Computed values

r2SCAN+rVV10 gives Hf3ZrO in Cm a bulk modulus K of 142 GPa. r2SCAN+U gives MgV3O6 in P1 a bulk modulus K of 103 GPa. r2SCAN+rVV10 predicts that Nb2B3 in Cmcm has a bulk modulus K of 291 GPa. r2SCAN+rVV10 predicts that anhydrous magnesium perchlorate (Mg(ClO4)2) in P2_1/c has a bulk modulus K of 38 GPa. GGA-PBEsol predicts that CsIr2O6 in Fd-3m has a bulk modulus K of 135 GPa. r2SCAN meta-GGA gives Tm6Fe2Tl in Immm a bulk modulus K of 59 GPa. r2SCAN meta-GGA predicts that PaPt8 in I4/mmm has a bulk modulus K of 241 GPa. r2SCAN meta-GGA predicts that Zr2TiC3 in P-3m1 has a bulk modulus K of 237 GPa. r2SCAN+U gives Cu8Mn7SnO16 in P-1 a bulk modulus K of 130 GPa. r2SCAN meta-GGA predicts that TlFeSe2 in C2/m has a bulk modulus K of 20 GPa. r2SCAN+U gives La2NiO4 in P42/ncm a bulk modulus K of 137 GPa. r2SCAN meta-GGA gives Sr4CuGa3 in Pmm2 a bulk modulus K of 31 GPa. r2SCAN meta-GGA gives MgPdZn2 in I4/mmm a bulk modulus K of 106 GPa. r2SCAN+rVV10 predicts that In2MoO6 in P321 has a bulk modulus K of 167 GPa. r2SCAN meta-GGA predicts that CeAuZn in Pnma has a bulk modulus K of 73 GPa. r2SCAN meta-GGA gives Heusler LiAg2In in Fm-3m a bulk modulus K of 70 GPa. r2SCAN meta-GGA predicts that TiVC in Pnma has a bulk modulus K of 192 GPa. r2SCAN+rVV10 predicts that Sc10Ga3Sb3 in P-62m has a bulk modulus K of 82 GPa. r2SCAN meta-GGA predicts that 1T-palladium diselenide has a bulk modulus K of 49 GPa. r2SCAN+rVV10 gives NaIn3As2Se2 in P-4m2 a bulk modulus K of 43 GPa. r2SCAN+D4 predicts that BiCuTe2 in Pnma has a bulk modulus K of 40 GPa. r2SCAN meta-GGA gives Zn16TaSi15O48 in P1 a bulk modulus K of 83 GPa. r2SCAN meta-GGA predicts that GaV3O9 in C2/c has a bulk modulus K of 44 GPa. r2SCAN meta-GGA gives Sn8IrW7O32 in P1 a bulk modulus K of 73 GPa. r2SCAN meta-GGA gives Ba6Ni5O15 in R32 a bulk modulus K of 109 GPa. r2SCAN meta-GGA predicts that PdIn12V3O28 in P1 has a bulk modulus K of 144 GPa. r2SCAN+rVV10 predicts that YAl in Cmcm has a bulk modulus K of 63 GPa. r2SCAN meta-GGA gives Ca4RhZr3V8O32 in I-42m a bulk modulus K of 140 GPa. r2SCAN meta-GGA predicts that AgZn3InS5 in C222_1 has a bulk modulus K of 71 GPa. r2SCAN meta-GGA predicts that Tb3ThN4 in Cmmm has a bulk modulus K of 174 GPa. r2SCAN+rVV10 predicts that GeTa3Te6 in Pnma has a bulk modulus K of 39 GPa. r2SCAN+rVV10 predicts that Ho3Te2Se2 in C2/m has a bulk modulus K of 54 GPa.